Simulation summary

## Sc-Mn-Zn compound Sc$_{4}$MnZn$_{3}$ (P4/mmm, #123)
DFT (r2SCAN) results
site moments (Mn): 3.86 μB